Within optB88-vdW//rev-vdW-DF2, the reaction Cu(P(CH3)3)(Cp)* → Cu(Cp)* + P(CH3)3* on Al/Cu-terminated θ-CuAl2(101) (remark: the same calculation in rev-vdW-DF2 missed its lab check; a bond is so stretched that an adsorbate may be little more than its pieces) is found to have an ETS − EIS, with the adsorbed reactant as initial state of 0.57 eV.
Within RPBE//rev-vdW-DF2, the splitting of surface-bound SiH2I2 into adsorbed SiH2I and one iodine adatom on the silicon-terminated (10-12) face of NbSi2 precovered with 6.5 bromine atoms per square nanometer (A = 1.53 nm²) (remark: the surface itself rearranges; the layer rearranges into a higher form than its reference, and a lower one may exist; the barrier may be too low, as DFT didn't follow the whole path; the reactant is unbound in this method, so this means little) is found to have an ETS − EIS, with the adsorbed reactant as initial state of 2.53 eV.
Within RPBE//rev-vdW-DF2, RuF5(ads) → RuF4(ads) + F(ads) on Ru(0001) at a CH3 precoverage of 5.9 nm⁻² (A = 1.02 nm²) is found to have an ETS − EIS, with the adsorbed reactant as initial state of 0.62 eV, an ETS − E(gas-phase reactant) of -1.68 eV and a transition-state destabilization relative to the clean surface, both energies referenced to the gas (positive = less stable) of 0.88 eV.
the reaction Ni(dmap)2* → Ni(CH3N(CH3)CH2C(CH3)O)(dmap)* + H* on Ni/Si-terminated NiSi(111) precovered with 2.6 Si per nm² (1.54 nm² cell, dmap: 1-dimethylamino-2-propoxide) was studied in optB88-vdW//rev-vdW-DF2 (remark: the same calculation in rev-vdW-DF2 missed its lab check on clean surfaces' barriers; the barrier may be too high, as the path starts above the reactants' lowest state), where its ETS − EIS, with the adsorbed reactant as initial state equals 1.04 eV and its ETS − E(gas-phase reactant) equals -1.00 eV.
the reaction Ta((CH3)3CN)(N(CH3)2)(NH2)* → Ta((CH3)3CN)(HN(CH3)2)(NH)* on N-terminated ε-TaN(10-11) was studied in rev-vdW-DF2 (remark: this method missed its lab check), where its ETS − EIS, with the adsorbed reactant as initial state equals 1.41 eV.
Within rev-vdW-DF2, the reaction CC(O)CHCO* → OCCHCO* + C* on Rh(100) (remark: this method missed its lab check) is found to have an ETS − EIS, with the adsorbed reactant as initial state of 0.80 eV.
RuAl(110), Al/Ru-terminated: cyclo[CH2CH2CH2CH2CH2CH2]* → cyclo[CH2CH2CH2CH2CH2CH]* + H* was studied in optB88-vdW//rev-vdW-DF2 (remark: the same calculation in rev-vdW-DF2 missed its lab check), where its ETS − EIS, with the adsorbed reactant as initial state equals 0.80 eV and its ETS − E(gas-phase reactant) equals -0.03 eV.
SiHCl3* → SiHCl2* + Cl* on a RuSi(110) slab (CsCl type, Ru/Si-terminated) with a preadsorbed Cl coverage of 7.2 nm⁻² (A = 0.97 nm²) was studied in r2SCAN+rVV10//rev-vdW-DF2 (remark: the same calculation in rev-vdW-DF2 missed its lab check on clean surfaces' barriers; the surface itself rearranges; the layer rearranges into a higher form than its reference, and a lower one may exist; DFT didn't follow the whole path), where its ETS − EIS, with the adsorbed reactant as initial state equals 1.70 eV and its ETS − E(gas-phase reactant) equals 1.29 eV.
the elementary step CH3CH2CH* + * → CH3CH2C* + H* on Mo5Si3(110) with Si termination was studied in rev-vdW-DF2 (remark: this method missed its lab check), where its ETS − EIS, with the adsorbed reactant as initial state equals 0.53 eV.
Within r2SCAN+rVV10//rev-vdW-DF2, the reaction Co(iPr-amd)2* → Co(iPr-amd)* + iPr-amd* on Co/Si-terminated CoSi(100) precovered with 20.5 Co per nm² (1.56 nm² cell, iPr-amd: N,N'-diisopropylacetamidinate) (remark: the same calculation in rev-vdW-DF2 missed its lab check on clean surfaces' barriers; the energy of spin polarization is rev-vdW-DF2's; only an estimate, as no saddle converged; the slab's lower magnetic state isn't used; may be off by tenths of an eV, from the treatment of spin; may be bound too weakly, as this method favours another spin) is found to have an ETS − EIS, with the adsorbed reactant as initial state of 0.86 eV.
the reaction Mo(cyclo[C(CHCH3)CHCHCHCH])* → Mo* + cyclo[C(CHCH3)CHCHCHCH]* on Mo(110) was studied in rev-vdW-DF2 (remark: this method missed its lab check; an adsorbate's ring lies on the surface, and has nearly left its metal), where its ETS − EIS, with the adsorbed reactant as initial state equals 0.18 eV.
Within r2SCAN+rVV10//rev-vdW-DF2, the reaction Mo((CH3)3CN)2(N(CH3)2)2* → Mo(CH3C(CH2)(CH3)N)((CH3)3CN)(N(CH3)2)2* + H* on Si-terminated tetragonal MoSi2(112) precovered with 4.8 CH3 per nm² (1.65 nm² cell) (remark: the same calculation in rev-vdW-DF2 missed its lab check on clean surfaces' barriers; the surface itself rearranges; the layer rearranges into a higher form than its reference, and a lower one may exist) is found to have an ETS − EIS, with the adsorbed reactant as initial state of 2.04 eV and an ETS − E(gas-phase reactant) of 1.37 eV.
the reaction AlH2Br* → AlHBr* + H* on Al-terminated D023-ZrAl3(110) was studied in rev-vdW-DF2 (remark: this method missed its lab check), where its ETS − EIS, with the adsorbed reactant as initial state equals 0.35 eV and its ETS − E(gas-phase reactant) equals -1.85 eV.
the reaction Ti(cyclo[CCHCHCHCH])* → Ti* + cyclo[CCHCHCHCH]* on Si/Ti-terminated C54-TiSi2(131) (axes a < b < c) was studied in RPBE//rev-vdW-DF2 (remark: DFT didn't follow the whole path), where its ETS − EIS, with the adsorbed reactant as initial state equals 1.83 eV.
Within rev-vdW-DF2, WO(C2H4)Cl3(a) → WOCl3(a) + C2H4(a) on the tungsten (110) surface (remark: this method missed its lab check; only an estimate, as no saddle converged) is found to have an ETS − EIS, with the adsorbed reactant as initial state of 0.89 eV.
the reaction HfH(cyclo[CCHCHCHCH])(NH)Cl* → Hf(cyclo[CCHCHCHCH])(NH)Cl* + H* on Hf/N-terminated HfN(100) was studied in RPBE//rev-vdW-DF2, where its ETS − EIS, with the adsorbed reactant as initial state equals 0.38 eV.